DFT results

ZrOTe (P213); r²SCAN; formation energy per atom: -2.18 eV/atom
TiSiN₂O (Cc); MACE-MPA-0+D3(BJ) (machine-learned potential) (remark: doubtful: it relaxed to a cell whose proportions differ from the given one's by over 8%); formation energy per atom: -1.77 eV/atom
ordered SnS₁.₂₅Se₀.₇₅ (Pm); PBE+D3(BJ); formation energy per atom: -0.48 eV/atom
ordered BiSbTe₀.₅Se₂.₅, freestanding sheet; PET-OMAD-S (machine-learned potential); formation energy per atom: -0.26 eV/atom